DFT results

Within RPBE//rev-vdW-DF2, the decomposition of SiCl$_{3}$F* into SiCl$_{3}$* and F* over Si/Ti-terminated TiSi$_{2}$(131) in the C54 phase (lattice constants ordered a < b < c) (remark: the path may rise further; only an estimate, as no saddle converged; further bonds break past the saddle) is found to have a transition-state level on the energy profile, with the gas-phase reactant as zero of 0.26 eV.
the surface reaction Si$_{3}$H$_{8}$* → SiH$_{3}$SiH$_{2}$SiH$_{2}$* + H* on CsCl-type RuSi (110), Ru/Si-terminated, carrying 7.2 Cl per nm² beforehand (A = 0.97 nm²) was studied in r2SCAN+rVV10//rev-vdW-DF2 (remark: the same calculation in rev-vdW-DF2 missed its lab check on clean surfaces' barriers; the barrier may be too high, as the path starts above the reactants' lowest state; the saddle has no imaginary mode on a rigid slab; the surface itself rearranges; the layer rearranges into a higher form than its reference, and a lower one may exist; any barrier to entering the layer is left out; the saddle is mainly another motion than the bond's breaking), where its transition-state level on the energy profile, with the gas-phase reactant as zero equals -1.06 eV.
Within RPBE//rev-vdW-DF2, the cleavage of adsorbed Si$_{2}$H$_{6}$ to adsorbed SiH$_{3}$SiH$_{2}$ plus adsorbed H on Ni/Si-terminated NiSi(111) precovered to 1.9 dmap per nm² (1.54 nm² cell, dmap: 1-dimethylamino-2-propoxide) (remark: the layer has a lower arrangement that the search missed; the surface itself rearranges) is found to have a transition-state level on the energy profile, with the gas-phase reactant as zero of 0.50 eV.
the reaction Cu(Me-amd)* → Cu* + Me-amd* on Al-terminated θ-CuAl2(001) precovered with 15.7 Al per nm² (1.46 nm² cell, Me-amd: N,N'-dimethylacetamidinate) was studied in optB88-vdW//rev-vdW-DF2 (remark: the same calculation in rev-vdW-DF2 missed its lab check on clean surfaces' barriers), where its transition-state level on the energy profile, with the gas-phase reactant as zero equals -4.41 eV.
the surface reaction HCOOH(ads) → HCO(ads) + OH(ads) on CH$_{2}$CHCH$_{2}$-covered Ru(0001) (2.9 CH$_{2}$CHCH$_{2}$ per nm²) (A = 1.02 nm²) was studied in optB88-vdW//rev-vdW-DF2 (remark: the same calculation in rev-vdW-DF2 missed its lab check on clean surfaces' barriers; any barrier to entering the layer is left out), where its transition-state level on the energy profile, with the gas-phase reactant as zero equals -0.78 eV.
Within r2SCAN+rVV10//rev-vdW-DF2, Zn(C$_{2}$H$_{5}$)$_{2}$(a) → Zn(C$_{2}$H$_{5}$)(a) + C$_{2}$H$_{5}$(a) on chlorine-precovered iridium (111) at 6.8 Cl nm⁻² (A = 1.03 nm²) (remark: the same calculation in rev-vdW-DF2 missed its lab check on clean surfaces' barriers; the saddle is mainly another motion than the bond's breaking; the top lies below the separated reactants or products) is found to have a transition-state level on the energy profile, with the gas-phase reactant as zero of -1.54 eV and a difference in gas-referenced transition-state energy between the covered and clean surfaces (covered − clean) of 0.87 eV.
the reaction Mo((CH3)3CN)2Cl2* → Mo((CH3)3CN)2Cl* + Cl* on Mo(110) precovered with 3.4 C2H5 per nm² (A = 1.75 nm²) was studied in RPBE//rev-vdW-DF2 (remark: the saddle has no imaginary mode on a rigid slab), where its transition-state level on the energy profile, with the gas-phase reactant as zero equals -0.05 eV.
H transfer to the surface (SiH$_{2}$I$_{2}$* → SiHI$_{2}$* + H*) on the Si-terminated (112) slab of tetragonal MoSi$_{2}$ with a preadsorbed F layer of 14.5 atoms nm⁻² (A = 1.24 nm²) was studied in optB88-vdW//rev-vdW-DF2 (remark: the same calculation in rev-vdW-DF2 missed its lab check on clean surfaces' barriers; the layer has a lower arrangement that the search missed; the surface itself rearranges; the layer rearranges into a higher form than its reference, and a lower one may exist; may include a further rebuilding of the surface), where its transition-state level on the energy profile, with the gas-phase reactant as zero equals 0.74 eV.